Within HSE06 on r²SCAN geometries, an O atom (bonded to 1 Ga and 2 Zn; 3.14 Å from the defect) at interstitial H (charge +1; as a hydroxyl; nearest metals Zn at 2.5 Å, Zn at 2.5 Å, In at 2.6 Å, Zn at 2.7 Å and Ga at 3.1 Å) in InGaZnO4 in the amorphous state (remark: such values missed their lab check; a learned potential made the glass; includes a lasting rearrangement of the glass) is found to have a ¹⁷O quadrupole coupling constant (C_Q) of 5.15 MHz.
Within HSE06 on r²SCAN geometries, an O atom (bonded to 1 In, 1 Ga and 2 Zn; 2.72 Å from the defect) at interstitial H (charge -1; as H on metal; nearest metals Zn at 1.6 Å, Zn at 2.0 Å, Zn at 2.5 Å, Zn at 2.7 Å and Zn at 3.1 Å) in amorphous In-Ga-Zn-O (In:Ga:Zn = 1:1:4) (remark: such values missed their lab check; a learned potential made the glass; usually not the lowest form at this charge) is found to have a ¹⁷O quadrupole coupling constant (C_Q) of -3.11 MHz.
An O atom (bonded to 2 In and 2 Zn; 2.77 Å from the defect) at an O vacancy holding one H (charge -1; as H on metal; the missing O was bonded to 3 In and 1 Zn; nearest metals In at 1.7 Å, Zn at 2.1 Å, In at 2.5 Å, In at 2.6 Å and In at 3.4 Å) in amorphous In-Ga-Zn-O (In:Ga:Zn = 5:1:3) was studied in HSE06 on r²SCAN geometries (remark: such values missed their lab check; a learned potential made the glass; it may ionize in a larger cell; metals trap two of the electrons, and in HSE06 such forms are almost never as stable as charge +1), where its ¹⁷O quadrupole coupling constant (C_Q) equals -3.76 MHz.
Within DFT (r2SCAN), an O atom (bonded to 2 In and 2 Zn at 2.04 to 2.15 Å) in amorphous In-Ga-Zn oxide (In:Ga:Zn = 3:1:2) (defect-free, quenched sample 6) (remark: such values missed their lab check; a learned potential made the glass) is found to have a ¹⁷O quadrupole coupling constant (C_Q) of 2.72 MHz and an EFG tensor asymmetry of 0.47.